DFT results

Within rev-vdW-DF2 with spin-orbit coupling, 3L WSe2 (AbA BaB AbA) (stacking listed bottom to top, anions in uppercase) (remark: not checked against measurements) is found to have a mean electrostatic potential at layer 2's atoms minus layer 1's (from the bottom) of 9.3 mV and a mean electrostatic potential at layer 3's atoms minus layer 2's (from the bottom) of -9.3 mV.

a 5-layer stack of BN in Ab Bc Ab Bc Ca stacking (stacking listed bottom to top, anions in uppercase) was studied in rev-vdW-DF2 (remark: not checked against measurements), where its mean electrostatic potential at layer 2's atoms minus layer 1's (from the bottom) equals 157.0 mV, its mean electrostatic potential at layer 3's atoms minus layer 2's (from the bottom) equals -128.9 mV, its mean electrostatic potential at layer 4's atoms minus layer 3's (from the bottom) equals 134.9 mV and its mean electrostatic potential at layer 5's atoms minus layer 4's (from the bottom) equals 108.1 mV.

Within optB86b-vdW, a 5-layer stack of WS2 in AbA BaB CbC BaB AbA stacking (stacking listed bottom to top, anions in uppercase) (remark: not checked against measurements) is found to have a mean electrostatic potential at layer 2's atoms minus layer 1's (from the bottom) of 7.9 mV, a mean electrostatic potential at layer 3's atoms minus layer 2's (from the bottom) of 57.4 mV, a mean electrostatic potential at layer 4's atoms minus layer 3's (from the bottom) of -57.4 mV and a mean electrostatic potential at layer 5's atoms minus layer 4's (from the bottom) of -7.9 mV.

a 5-layer stack of MoS2 in AbA BcB AbA BaB CbC stacking (stacking listed bottom to top, anions in uppercase) was studied in rev-vdW-DF2 with spin-orbit coupling (remark: not checked against measurements), where its mean electrostatic potential at layer 2's atoms minus layer 1's (from the bottom) equals -51.1 mV, its mean electrostatic potential at layer 3's atoms minus layer 2's (from the bottom) equals 59.9 mV, its mean electrostatic potential at layer 4's atoms minus layer 3's (from the bottom) equals 1.2 mV and its mean electrostatic potential at layer 5's atoms minus layer 4's (from the bottom) equals 52.9 mV.

Within rev-vdW-DF2 with spin-orbit coupling, a 4-layer stack of GaSe in AbbA BccB CaaC AbbA stacking (stacking listed bottom to top, anions in uppercase) (remark: not checked against measurements) is found to have a mean electrostatic potential at layer 2's atoms minus layer 1's (from the bottom) of -12.1 mV, a mean electrostatic potential at layer 3's atoms minus layer 2's (from the bottom) of -23.7 mV and a mean electrostatic potential at layer 4's atoms minus layer 3's (from the bottom) of -36.6 mV.

Within rev-vdW-DF2, a stack of α-In2Se3-type In2S3 (fourfold side down), α-In2Se3-type In2S3 (fourfold side up) and α-In2Se3-type In2S3 (fourfold side up) (bottom to top) in AbBcA BaCcB CbAaC stacking (stacking listed bottom to top, anions in uppercase) (remark: not checked against measurements; rough, as the gap is nearly or fully closed) is found to have a mean electrostatic potential at layer 2's atoms minus layer 1's (from the bottom) of -77.0 mV and a mean electrostatic potential at layer 3's atoms minus layer 2's (from the bottom) of 1123.5 mV.

Within LDA, a 3-layer stack of InSe in AbbA CaaC AbbA stacking (stacking listed bottom to top, anions in uppercase) (remark: not checked against measurements) is found to have a mean electrostatic potential at layer 2's atoms minus layer 1's (from the bottom) of 34.8 mV and a mean electrostatic potential at layer 3's atoms minus layer 2's (from the bottom) of -34.7 mV.

a 3-layer stack of MoSi2N4 in AbBcBbA CaAbAaC AcCbCcA stacking (stacking listed bottom to top, anions in uppercase) was studied in rev-vdW-DF2 (remark: not checked against measurements), where its mean electrostatic potential at layer 2's atoms minus layer 1's (from the bottom) equals -127.4 mV and its mean electrostatic potential at layer 3's atoms minus layer 2's (from the bottom) equals -4.0 mV.

Within rev-vdW-DF2, a 3-layer stack of WSi2N4 in AbBcBbA BcCaCcB CaAbAaC stacking (stacking listed bottom to top, anions in uppercase) (remark: not checked against measurements) is found to have a mean electrostatic potential at layer 2's atoms minus layer 1's (from the bottom) of 140.5 mV and a mean electrostatic potential at layer 3's atoms minus layer 2's (from the bottom) of 135.6 mV.

Within rev-vdW-DF2 with spin-orbit coupling, a 4-layer stack of MoSe2 in AbA BcB CaC AcA stacking (sites lettered from the bottom, anions in capitals) (remark: not checked against measurements) is found to have a mean electrostatic potential at layer 2's atoms minus layer 1's (from the bottom) of -43.9 mV, a mean electrostatic potential at layer 3's atoms minus layer 2's (from the bottom) of -54.3 mV and a mean electrostatic potential at layer 4's atoms minus layer 3's (from the bottom) of -11.5 mV.

Within HSE06 on r²SCAN+rVV10 geometries, a stack of α-In2Se3 (fourfold side down), α-In2Se3 (fourfold side down) and α-In2Se3 (fourfold side up) (bottom to top) in AbBcA CaAbC BaCcB stacking (sites lettered from the bottom, anions in capitals) (remark: not checked against measurements; rough, as the gap is nearly or fully closed) is found to have a mean electrostatic potential at layer 2's atoms minus layer 1's (from the bottom) of -1351.4 mV and a mean electrostatic potential at layer 3's atoms minus layer 2's (from the bottom) of -27.9 mV.

a 4-layer stack of GaS in AbbA BccB CaaC AbbA stacking (sites lettered from the bottom, anions in capitals) was studied in r²SCAN+rVV10 (remark: not checked against measurements), where its mean electrostatic potential at layer 2's atoms minus layer 1's (from the bottom) equals -4.2 mV, its electron transfer upward from layer 1 to layer 2 equals 0.49 ×10¹² cm⁻², its mean electrostatic potential at layer 3's atoms minus layer 2's (from the bottom) equals -10.4 mV, its electron transfer upward from layer 2 to layer 3 equals 0.51 ×10¹² cm⁻², its mean electrostatic potential at layer 4's atoms minus layer 3's (from the bottom) equals -16.6 mV and its electron transfer upward from layer 3 to layer 4 equals 0.54 ×10¹² cm⁻².

Within LDA, a stack of α-In2Se3-type Ga2Se3 (fourfold side down), α-In2Se3-type Ga2Se3 (fourfold side up) and α-In2Se3-type Ga2Se3 (fourfold side down) (bottom to top) in AbBcA BcAaB AbBcA stacking (stacking listed bottom to top, anions in uppercase) (remark: not checked against measurements) is found to have a mean electrostatic potential at layer 2's atoms minus layer 1's (from the bottom) of 1.8 mV and a mean electrostatic potential at layer 3's atoms minus layer 2's (from the bottom) of -16.6 mV.

Within rev-vdW-DF2, a 6-layer stack of H-MoTe2 in AbA BcB AbA BcB AbA BcB stacking (sites lettered from the bottom, anions in capitals) (remark: not checked against measurements) is found to have a mean electrostatic potential at layer 2's atoms minus layer 1's (from the bottom) of -43.5 mV, a mean electrostatic potential at layer 3's atoms minus layer 2's (from the bottom) of 51.3 mV, a mean electrostatic potential at layer 4's atoms minus layer 3's (from the bottom) of -51.4 mV, a mean electrostatic potential at layer 5's atoms minus layer 4's (from the bottom) of 51.3 mV and a mean electrostatic potential at layer 6's atoms minus layer 5's (from the bottom) of -62.8 mV.